DD-PBE0 on HSE06 geometries gives N on O's site next to Ti on Mg's site in MgO (Fm-3m) (charge 0, spin 1/2, about C4v symmetry, nucleus: Ti with 1 N at 1.89 Å and 5 O at 2.13 to 2.20 Å, part of the defect and with the most spin) (remark: transition-metal guests' couplings missed their lab check; the orbital term is left out, and may be large) an axial component of the ⁴⁷Ti hyperfine tensor, (A∥ − a_iso)/2 of 17.2 MHz.